[DFT-r2SCAN] In2PSb in R-3m (remark: doubtful: it includes the strain energy of another functional's geometry): formation energy = -0.06 eV/atom
[DFT (LDA)] PbGeTi2O6 in I4mm (remark: doubtful: it relaxed to a cell whose proportions differ from the given one's by over 8%): formation energy = -2.56 eV/atom